Calculated properties

DFT (PBE) gives In₂Ga₂P₃Sb (No. 38) (uniaxial strain ∥ [100]: -1.6%) a longest P bond length in the first coordination shell of 2.594 Å and an average strain perpendicular to the loading direction of 0.386 %.
r2SCAN meta-GGA predicts that Al₃NPSb (No. 8) (uniaxial strain ∥ [100]: +0.5%) has a longest P bond length in the first coordination shell of 2.411 Å and an average strain perpendicular to the loading direction of -0.146 %.
r2SCAN meta-GGA predicts that B₆N₅P (No. 8) ((010)-plane biaxial strain: -1%) has a longest P bond length in the first coordination shell of 1.830 Å and a lattice strain Δd/d0 of the (010) planes of 0.254 %.
DFT (PBEsol) predicts that TaNbP₂ (No. 44) (uniaxial strain ∥ [010]: -1%) has a longest P bond length in the first coordination shell of 2.518 Å and an average strain perpendicular to the loading direction of 0.321 %.
DFT (PBEsol) predicts that BiPO4 (Cmcm) (at 3 GPa) has a longest P bond length in the first coordination shell of 1.552 Å and a ΔV/V0 of -3.079 %.
DFT (PBE) gives Mg₂Zn₂Si₄P₃N₅ (No. 1) (uniaxial strain ∥ [100]: -1%) a longest P bond length in the first coordination shell of 2.418 Å and an average strain perpendicular to the loading direction of 0.283 %.
DFT (PBE) predicts that Ta₂Nb₄AsP₅ (No. 8) (uniaxial strain ∥ [001]: +1%) has a longest P bond length in the first coordination shell of 2.575 Å and an average strain perpendicular to the loading direction of -0.347 %.
DFT (PBE) predicts that Na4AuCuP2 (C2/m) (+3% biaxial strain in the (100) plane) has a longest P bond length in the first coordination shell of 2.409 Å and a lattice strain Δd/d0 of the (100) planes of -1.913 %.
r2SCAN meta-GGA gives Nb₃AsP₂ (No. 5) ((001)-plane biaxial strain: -1.6%) a longest P bond length in the first coordination shell of 2.592 Å and a lattice strain Δd/d0 of the (001) planes of 0.691 %.
DFT (PBEsol) gives Ga2AsP (Cm) (-2% uniaxial strain along [001]) a longest P bond length in the first coordination shell of 2.358 Å and an average strain perpendicular to the loading direction of 0.352 %.
DFT (PBEsol) predicts that Ta₂Nb₂AsP₃ (No. 5) (uniaxial strain ∥ [010]: -3%) has a longest P bond length in the first coordination shell of 2.554 Å and an average strain perpendicular to the loading direction of 0.791 %.
DFT (PBEsol) predicts that In2Ga2AlP5 (Cm) (-2% biaxial strain in the (010) plane) has a longest P bond length in the first coordination shell of 2.516 Å and a lattice strain Δd/d0 of the (010) planes of 1.399 %.